Calculated properties

Q: What does Boltzmann equation in r²SCAN, with Cu's mass set to 39.3 give for Sr2CuO2Cl [R-3m] (temperature: 300, mass of: Cu, mass: 39.3)?
A: The average lattice thermal conductivity at 300 K (BTE, r2SCAN) with the atomic mass of one element changed is 5.19 W/(m·K), the r2SCAN Boltzmann-transport lattice thermal conductivity κl along the best-conducting direction at 300 K after mass substitution on one element is 5.63 W/(m·K), the lattice thermal conductivity along the least conductive direction at 300 K (BTE, r2SCAN, one element's atomic mass modified) is 4.32 W/(m·K), the lattice thermal conductivity anisotropy κ_max/κ_min at 300 K with one element's mass changed (BTE, r2SCAN) is 1.30, the κ_lat (avg., isotopically pure, 300 K, r2SCAN-BTE, mass of one element modified) is 5.23 W/(m·K) and the mean relative phonon linewidth at 300 K (BTE, r2SCAN, one element's mass changed) is 1.80 %.

Q: What does Boltzmann equation in r²SCAN+rVV10, with Ca's mass set to 87.6 give for Ca₃BO₃P [P6₃/mmc, #194] (temperature: 300, mass of: Ca, mass: 87.6)?
A: The average lattice thermal conductivity at 300 K (BTE, r2SCAN) with the atomic mass of one element changed is 2.90 W/(m·K), the r2SCAN Boltzmann-transport lattice thermal conductivity κl along the best-conducting direction at 300 K after mass substitution on one element is 3.29 W/(m·K), the lattice thermal conductivity along the least conductive direction at 300 K (BTE, r2SCAN, one element's atomic mass modified) is 2.71 W/(m·K), the lattice thermal conductivity anisotropy κ_max/κ_min at 300 K with one element's mass changed (BTE, r2SCAN) is 1.21, the κ_lat (avg., isotopically pure, 300 K, r2SCAN-BTE, mass of one element modified) is 2.97 W/(m·K) and the mean relative phonon linewidth at 300 K (BTE, r2SCAN, one element's mass changed) is 2.92 %.

Task: estimate the Boltzmann equation in r²SCAN+rVV10, with Te's mass set to 32.1 result for SnCdCu₂Te₃S [Cm, #8] (temperature: 300, mass of: Te, mass: 32.1).
Answer: average lattice thermal conductivity at 300 K (BTE, r2SCAN) with the atomic mass of one element changed 5.44 W/(m·K), r2SCAN Boltzmann-transport lattice thermal conductivity κl along the best-conducting direction at 300 K after mass substitution on one element 5.95 W/(m·K), lattice thermal conductivity along the least conductive direction at 300 K (BTE, r2SCAN, one element's atomic mass modified) 4.80 W/(m·K), lattice thermal conductivity anisotropy κ_max/κ_min at 300 K with one element's mass changed (BTE, r2SCAN) 1.24, κ_lat (avg., isotopically pure, 300 K, r2SCAN-BTE, mass of one element modified) 5.53 W/(m·K) and mean relative phonon linewidth at 300 K (BTE, r2SCAN, one element's mass changed) 1.70 %

Task: estimate the Boltzmann equation in r²SCAN, with Mg's mass set to 87.6 result for Mg6TiO8 [Fm-3m] (temperature: 300, mass of: Mg, mass: 87.6).
Answer: average lattice thermal conductivity at 300 K (BTE, r2SCAN) with the atomic mass of one element changed 8.62 W/(m·K), r2SCAN Boltzmann-transport lattice thermal conductivity κl along the best-conducting direction at 300 K after mass substitution on one element 8.62 W/(m·K), lattice thermal conductivity along the least conductive direction at 300 K (BTE, r2SCAN, one element's atomic mass modified) 8.62 W/(m·K), lattice thermal conductivity anisotropy κ_max/κ_min at 300 K with one element's mass changed (BTE, r2SCAN) 1.00, κ_lat (avg., isotopically pure, 300 K, r2SCAN-BTE, mass of one element modified) 8.95 W/(m·K) and mean relative phonon linewidth at 300 K (BTE, r2SCAN, one element's mass changed) 2.28 %

Task: estimate the Boltzmann equation in r²SCAN, with O's mass set to 64 result for Cu₂CaO₄ [I4₁/a, #88] (temperature: 300, mass of: O, mass: 64.0).
Answer: average lattice thermal conductivity at 300 K (BTE, r2SCAN) with the atomic mass of one element changed 9.34 W/(m·K), r2SCAN Boltzmann-transport lattice thermal conductivity κl along the best-conducting direction at 300 K after mass substitution on one element 11.82 W/(m·K), lattice thermal conductivity along the least conductive direction at 300 K (BTE, r2SCAN, one element's atomic mass modified) 8.10 W/(m·K), lattice thermal conductivity anisotropy κ_max/κ_min at 300 K with one element's mass changed (BTE, r2SCAN) 1.46, κ_lat (avg., isotopically pure, 300 K, r2SCAN-BTE, mass of one element modified) 9.40 W/(m·K) and mean relative phonon linewidth at 300 K (BTE, r2SCAN, one element's mass changed) 0.92 %

Q: What does Boltzmann equation in r²SCAN, with Sr's mass set to 137.3 give for Zr₇Sr₂O₁₆ [R3̄, #148] (temperature: 300, mass of: Sr, mass: 137.3)?
A: The average lattice thermal conductivity at 300 K (BTE, r2SCAN) with the atomic mass of one element changed is 4.91 W/(m·K), the r2SCAN Boltzmann-transport lattice thermal conductivity κl along the best-conducting direction at 300 K after mass substitution on one element is 5.40 W/(m·K), the lattice thermal conductivity along the least conductive direction at 300 K (BTE, r2SCAN, one element's atomic mass modified) is 4.67 W/(m·K), the lattice thermal conductivity anisotropy κ_max/κ_min at 300 K with one element's mass changed (BTE, r2SCAN) is 1.16, the κ_lat (avg., isotopically pure, 300 K, r2SCAN-BTE, mass of one element modified) is 4.93 W/(m·K) and the mean relative phonon linewidth at 300 K (BTE, r2SCAN, one element's mass changed) is 2.41 %.

Q: What does Boltzmann equation in r²SCAN, with Be's mass set to 65.4 give for BeAg₂SiS₄ [I4̄, #82] (temperature: 300, mass of: Be, mass: 65.4)?
A: The average lattice thermal conductivity at 300 K (BTE, r2SCAN) with the atomic mass of one element changed is 1.13 W/(m·K), the r2SCAN Boltzmann-transport lattice thermal conductivity κl along the best-conducting direction at 300 K after mass substitution on one element is 1.21 W/(m·K), the lattice thermal conductivity along the least conductive direction at 300 K (BTE, r2SCAN, one element's atomic mass modified) is 0.98 W/(m·K), the lattice thermal conductivity anisotropy κ_max/κ_min at 300 K with one element's mass changed (BTE, r2SCAN) is 1.24, the κ_lat (avg., isotopically pure, 300 K, r2SCAN-BTE, mass of one element modified) is 1.14 W/(m·K) and the mean relative phonon linewidth at 300 K (BTE, r2SCAN, one element's mass changed) is 3.38 %.

Task: estimate the Boltzmann equation in r²SCAN+rVV10, with Se's mass set to 127.6 result for In₃AsSe₆ [P1̄, #2] (temperature: 300, grain: 20, mass of: Se, mass: 127.6).
Answer: average lattice thermal conductivity at 300 K (BTE, r2SCAN) with the atomic mass of one element changed 0.80 W/(m·K), r2SCAN Boltzmann-transport lattice thermal conductivity κl along the best-conducting direction at 300 K after mass substitution on one element 1.18 W/(m·K), lattice thermal conductivity along the least conductive direction at 300 K (BTE, r2SCAN, one element's atomic mass modified) 0.52 W/(m·K), lattice thermal conductivity anisotropy κ_max/κ_min at 300 K with one element's mass changed (BTE, r2SCAN) 2.27, κ_lat (avg., isotopically pure, 300 K, r2SCAN-BTE, mass of one element modified) 0.81 W/(m·K) and mean relative phonon linewidth at 300 K (BTE, r2SCAN, one element's mass changed) 3.64 %

Task: estimate the Boltzmann equation in r²SCAN, with Sr's mass set to 300 result for Pd₃SrO₆ [Cmmm, #65] (temperature: 300, mass of: Sr, mass: 300.0) (remark: without scattering by electrons).
Answer: average lattice thermal conductivity at 300 K (BTE, r2SCAN) with the atomic mass of one element changed 29.71 W/(m·K), r2SCAN Boltzmann-transport lattice thermal conductivity κl along the best-conducting direction at 300 K after mass substitution on one element 36.15 W/(m·K), lattice thermal conductivity along the least conductive direction at 300 K (BTE, r2SCAN, one element's atomic mass modified) 25.63 W/(m·K), lattice thermal conductivity anisotropy κ_max/κ_min at 300 K with one element's mass changed (BTE, r2SCAN) 1.41, κ_lat (avg., isotopically pure, 300 K, r2SCAN-BTE, mass of one element modified) 31.37 W/(m·K) and lattice thermal conductivity along the a axis at 300 K from the Boltzmann transport equation in r2SCAN with the atomic mass of one element changed 27.34 W/(m·K)

Task: estimate the Boltzmann equation in r²SCAN, with Se's mass set to 32.1 result for CuBSeS [Cc, #9] (temperature: 300, mass of: Se, mass: 32.1).
Answer: average lattice thermal conductivity at 300 K (BTE, r2SCAN) with the atomic mass of one element changed 9.13 W/(m·K), r2SCAN Boltzmann-transport lattice thermal conductivity κl along the best-conducting direction at 300 K after mass substitution on one element 10.05 W/(m·K), lattice thermal conductivity along the least conductive direction at 300 K (BTE, r2SCAN, one element's atomic mass modified) 8.56 W/(m·K), lattice thermal conductivity anisotropy κ_max/κ_min at 300 K with one element's mass changed (BTE, r2SCAN) 1.17, κ_lat (avg., isotopically pure, 300 K, r2SCAN-BTE, mass of one element modified) 9.28 W/(m·K) and mean relative phonon linewidth at 300 K (BTE, r2SCAN, one element's mass changed) 1.84 %

Q: What does Boltzmann equation in r²SCAN+rVV10, with Hg's mass set to 112.4 give for Sn₂Hg₂Sb₃P [C2, #5] (temperature: 300, mass of: Hg, mass: 112.4) (remark: without scattering by electrons; metallic, and in good metals electrons carry most of the heat; the lattice part leaves out scattering by electrons, so may be too high)?
A: The average lattice thermal conductivity at 300 K (BTE, r2SCAN) with the atomic mass of one element changed is 1.00 W/(m·K), the r2SCAN Boltzmann-transport lattice thermal conductivity κl along the best-conducting direction at 300 K after mass substitution on one element is 1.05 W/(m·K), the lattice thermal conductivity along the least conductive direction at 300 K (BTE, r2SCAN, one element's atomic mass modified) is 0.91 W/(m·K), the lattice thermal conductivity anisotropy κ_max/κ_min at 300 K with one element's mass changed (BTE, r2SCAN) is 1.15, the κ_lat (avg., isotopically pure, 300 K, r2SCAN-BTE, mass of one element modified) is 1.00 W/(m·K) and the lattice thermal conductivity along the a axis at 300 K from the Boltzmann transport equation in r2SCAN with the atomic mass of one element changed is 0.99 W/(m·K).

Q: What does Boltzmann equation in r²SCAN, with Al's mass set to 200 give for Sc3AlO6 [R-3] (temperature: 300, mass of: Al, mass: 200.0)?
A: The average lattice thermal conductivity at 300 K (BTE, r2SCAN) with the atomic mass of one element changed is 11.02 W/(m·K), the r2SCAN Boltzmann-transport lattice thermal conductivity κl along the best-conducting direction at 300 K after mass substitution on one element is 11.26 W/(m·K), the lattice thermal conductivity along the least conductive direction at 300 K (BTE, r2SCAN, one element's atomic mass modified) is 10.55 W/(m·K), the lattice thermal conductivity anisotropy κ_max/κ_min at 300 K with one element's mass changed (BTE, r2SCAN) is 1.07, the κ_lat (avg., isotopically pure, 300 K, r2SCAN-BTE, mass of one element modified) is 11.02 W/(m·K) and the mean relative phonon linewidth at 300 K (BTE, r2SCAN, one element's mass changed) is 1.41 %.

Q: What does Boltzmann equation in r²SCAN, with Te's mass set to 26.6 give for antifluorite sodium telluride (temperature: 300, mass of: Te, mass: 26.6)?
A: The average lattice thermal conductivity at 300 K (BTE, r2SCAN) with the atomic mass of one element changed is 4.77 W/(m·K), the r2SCAN Boltzmann-transport lattice thermal conductivity κl along the best-conducting direction at 300 K after mass substitution on one element is 4.77 W/(m·K), the lattice thermal conductivity along the least conductive direction at 300 K (BTE, r2SCAN, one element's atomic mass modified) is 4.77 W/(m·K), the lattice thermal conductivity anisotropy κ_max/κ_min at 300 K with one element's mass changed (BTE, r2SCAN) is 1.00, the κ_lat (avg., isotopically pure, 300 K, r2SCAN-BTE, mass of one element modified) is 4.79 W/(m·K) and the mean relative phonon linewidth at 300 K (BTE, r2SCAN, one element's mass changed) is 3.33 %.

Task: estimate the Boltzmann equation in r²SCAN, with S's mass set to 79 result for Zn₄SeS₃ [P4̄3m, #215] (temperature: 300, mass of: S, mass: 79.0).
Answer: average lattice thermal conductivity at 300 K (BTE, r2SCAN) with the atomic mass of one element changed 20.34 W/(m·K), r2SCAN Boltzmann-transport lattice thermal conductivity κl along the best-conducting direction at 300 K after mass substitution on one element 20.34 W/(m·K), lattice thermal conductivity along the least conductive direction at 300 K (BTE, r2SCAN, one element's atomic mass modified) 20.34 W/(m·K), lattice thermal conductivity anisotropy κ_max/κ_min at 300 K with one element's mass changed (BTE, r2SCAN) 1.00, κ_lat (avg., isotopically pure, 300 K, r2SCAN-BTE, mass of one element modified) 21.45 W/(m·K) and mean relative phonon linewidth at 300 K (BTE, r2SCAN, one element's mass changed) 0.77 %

Q: What does Boltzmann equation in r²SCAN, with S's mass set to 43.1 give for PdS [P42/mmc] (temperature: 300, mass of: S, mass: 43.1) (remark: without scattering by electrons)?
A: The average lattice thermal conductivity at 300 K (BTE, r2SCAN) with the atomic mass of one element changed is 37.58 W/(m·K), the r2SCAN Boltzmann-transport lattice thermal conductivity κl along the best-conducting direction at 300 K after mass substitution on one element is 40.90 W/(m·K), the lattice thermal conductivity along the least conductive direction at 300 K (BTE, r2SCAN, one element's atomic mass modified) is 30.94 W/(m·K), the lattice thermal conductivity anisotropy κ_max/κ_min at 300 K with one element's mass changed (BTE, r2SCAN) is 1.32, the κ_lat (avg., isotopically pure, 300 K, r2SCAN-BTE, mass of one element modified) is 40.19 W/(m·K) and the lattice thermal conductivity along the a axis at 300 K from the Boltzmann transport equation in r2SCAN with the atomic mass of one element changed is 40.90 W/(m·K).

Task: estimate the Boltzmann equation in r²SCAN, with In's mass set to 42.3 result for hexagonal GaInO₃ (temperature: 300, grain: 20, mass of: In, mass: 42.3).
Answer: average lattice thermal conductivity at 300 K (BTE, r2SCAN) with the atomic mass of one element changed 24.94 W/(m·K), r2SCAN Boltzmann-transport lattice thermal conductivity κl along the best-conducting direction at 300 K after mass substitution on one element 26.52 W/(m·K), lattice thermal conductivity along the least conductive direction at 300 K (BTE, r2SCAN, one element's atomic mass modified) 21.77 W/(m·K), lattice thermal conductivity anisotropy κ_max/κ_min at 300 K with one element's mass changed (BTE, r2SCAN) 1.22, κ_lat (avg., isotopically pure, 300 K, r2SCAN-BTE, mass of one element modified) 25.13 W/(m·K) and mean relative phonon linewidth at 300 K (BTE, r2SCAN, one element's mass changed) 1.41 %

Task: estimate the Boltzmann equation in r²SCAN+rVV10, with Pb's mass set to 127.6 result for PbY₂Te [I4₁/amd, #141] (temperature: 300, mass of: Pb, mass: 127.6) (remark: without scattering by electrons; metallic, and in good metals electrons carry most of the heat; the lattice part leaves out scattering by electrons, so may be too high).
Answer: average lattice thermal conductivity at 300 K (BTE, r2SCAN) with the atomic mass of one element changed 20.12 W/(m·K), r2SCAN Boltzmann-transport lattice thermal conductivity κl along the best-conducting direction at 300 K after mass substitution on one element 23.27 W/(m·K), lattice thermal conductivity along the least conductive direction at 300 K (BTE, r2SCAN, one element's atomic mass modified) 13.82 W/(m·K), lattice thermal conductivity anisotropy κ_max/κ_min at 300 K with one element's mass changed (BTE, r2SCAN) 1.68, κ_lat (avg., isotopically pure, 300 K, r2SCAN-BTE, mass of one element modified) 20.61 W/(m·K) and lattice thermal conductivity along the a axis at 300 K from the Boltzmann transport equation in r2SCAN with the atomic mass of one element changed 23.27 W/(m·K)

Q: What does Boltzmann equation in r²SCAN, with C's mass set to 48 give for PtHf₆C₄ [Cmcm, #63] (temperature: 300, mass of: C, mass: 48.0) (remark: without scattering by electrons; metallic, and in good metals electrons carry most of the heat; the lattice part leaves out scattering by electrons, so may be too high)?
A: The average lattice thermal conductivity at 300 K (BTE, r2SCAN) with the atomic mass of one element changed is 10.53 W/(m·K), the r2SCAN Boltzmann-transport lattice thermal conductivity κl along the best-conducting direction at 300 K after mass substitution on one element is 13.75 W/(m·K), the lattice thermal conductivity along the least conductive direction at 300 K (BTE, r2SCAN, one element's atomic mass modified) is 7.06 W/(m·K), the lattice thermal conductivity anisotropy κ_max/κ_min at 300 K with one element's mass changed (BTE, r2SCAN) is 1.95, the κ_lat (avg., isotopically pure, 300 K, r2SCAN-BTE, mass of one element modified) is 10.64 W/(m·K) and the lattice thermal conductivity along the a axis at 300 K from the Boltzmann transport equation in r2SCAN with the atomic mass of one element changed is 13.75 W/(m·K).

Task: estimate the Boltzmann equation in r²SCAN+rVV10, with N's mass set to 100 result for In₂CdGeN₄ [I4̄2m, #121] (temperature: 300, mass of: N, mass: 100.0).
Answer: average lattice thermal conductivity at 300 K (BTE, r2SCAN) with the atomic mass of one element changed 22.06 W/(m·K), r2SCAN Boltzmann-transport lattice thermal conductivity κl along the best-conducting direction at 300 K after mass substitution on one element 22.22 W/(m·K), lattice thermal conductivity along the least conductive direction at 300 K (BTE, r2SCAN, one element's atomic mass modified) 21.74 W/(m·K), lattice thermal conductivity anisotropy κ_max/κ_min at 300 K with one element's mass changed (BTE, r2SCAN) 1.02, κ_lat (avg., isotopically pure, 300 K, r2SCAN-BTE, mass of one element modified) 22.32 W/(m·K) and mean relative phonon linewidth at 300 K (BTE, r2SCAN, one element's mass changed) 0.49 %

Task: estimate the Boltzmann equation in r²SCAN, with Se's mass set to 32.1 result for Zn₃SeS₂ [Cc, #9] (temperature: 300, mass of: Se, mass: 32.1).
Answer: average lattice thermal conductivity at 300 K (BTE, r2SCAN) with the atomic mass of one element changed 28.52 W/(m·K), r2SCAN Boltzmann-transport lattice thermal conductivity κl along the best-conducting direction at 300 K after mass substitution on one element 30.11 W/(m·K), lattice thermal conductivity along the least conductive direction at 300 K (BTE, r2SCAN, one element's atomic mass modified) 27.24 W/(m·K), lattice thermal conductivity anisotropy κ_max/κ_min at 300 K with one element's mass changed (BTE, r2SCAN) 1.11, κ_lat (avg., isotopically pure, 300 K, r2SCAN-BTE, mass of one element modified) 30.96 W/(m·K) and mean relative phonon linewidth at 300 K (BTE, r2SCAN, one element's mass changed) 1.77 %

Task: estimate the Boltzmann equation in r²SCAN+rVV10, with As's mass set to 31 result for Sn₂Cd₂AsP₃ [C2, #5] (temperature: 300, mass of: As, mass: 31.0).
Answer: average lattice thermal conductivity at 300 K (BTE, r2SCAN) with the atomic mass of one element changed 13.25 W/(m·K), r2SCAN Boltzmann-transport lattice thermal conductivity κl along the best-conducting direction at 300 K after mass substitution on one element 13.92 W/(m·K), lattice thermal conductivity along the least conductive direction at 300 K (BTE, r2SCAN, one element's atomic mass modified) 12.44 W/(m·K), lattice thermal conductivity anisotropy κ_max/κ_min at 300 K with one element's mass changed (BTE, r2SCAN) 1.12, κ_lat (avg., isotopically pure, 300 K, r2SCAN-BTE, mass of one element modified) 13.79 W/(m·K) and mean relative phonon linewidth at 300 K (BTE, r2SCAN, one element's mass changed) 0.53 %

Task: estimate the Boltzmann equation in r²SCAN, with Mg's mass set to 112.5 result for VMg₂N₃ [Cmc2₁, #36] (temperature: 300, mass of: Mg, mass: 112.5).
Answer: average lattice thermal conductivity at 300 K (BTE, r2SCAN) with the atomic mass of one element changed 18.53 W/(m·K), r2SCAN Boltzmann-transport lattice thermal conductivity κl along the best-conducting direction at 300 K after mass substitution on one element 19.47 W/(m·K), lattice thermal conductivity along the least conductive direction at 300 K (BTE, r2SCAN, one element's atomic mass modified) 17.04 W/(m·K), lattice thermal conductivity anisotropy κ_max/κ_min at 300 K with one element's mass changed (BTE, r2SCAN) 1.14, κ_lat (avg., isotopically pure, 300 K, r2SCAN-BTE, mass of one element modified) 19.98 W/(m·K) and mean relative phonon linewidth at 300 K (BTE, r2SCAN, one element's mass changed) 1.24 %

Q: What does Boltzmann equation in r²SCAN+rVV10, with Hg's mass set to 24.3 give for HgMg₂Te₃ [Imm2, #44] (temperature: 300, mass of: Hg, mass: 24.3)?
A: The average lattice thermal conductivity at 300 K (BTE, r2SCAN) with the atomic mass of one element changed is 3.93 W/(m·K), the r2SCAN Boltzmann-transport lattice thermal conductivity κl along the best-conducting direction at 300 K after mass substitution on one element is 4.39 W/(m·K), the lattice thermal conductivity along the least conductive direction at 300 K (BTE, r2SCAN, one element's atomic mass modified) is 3.54 W/(m·K), the lattice thermal conductivity anisotropy κ_max/κ_min at 300 K with one element's mass changed (BTE, r2SCAN) is 1.24, the κ_lat (avg., isotopically pure, 300 K, r2SCAN-BTE, mass of one element modified) is 3.99 W/(m·K) and the mean relative phonon linewidth at 300 K (BTE, r2SCAN, one element's mass changed) is 3.04 %.

Q: What does Boltzmann equation in r²SCAN+rVV10, with Zn's mass set to 200.6 give for ZnCd₄Te₅ [R3m, #160] (temperature: 300, mass of: Zn, mass: 200.6)?
A: The average lattice thermal conductivity at 300 K (BTE, r2SCAN) with the atomic mass of one element changed is 3.38 W/(m·K), the r2SCAN Boltzmann-transport lattice thermal conductivity κl along the best-conducting direction at 300 K after mass substitution on one element is 3.45 W/(m·K), the lattice thermal conductivity along the least conductive direction at 300 K (BTE, r2SCAN, one element's atomic mass modified) is 3.23 W/(m·K), the lattice thermal conductivity anisotropy κ_max/κ_min at 300 K with one element's mass changed (BTE, r2SCAN) is 1.07, the κ_lat (avg., isotopically pure, 300 K, r2SCAN-BTE, mass of one element modified) is 3.43 W/(m·K) and the mean relative phonon linewidth at 300 K (BTE, r2SCAN, one element's mass changed) is 2.71 %.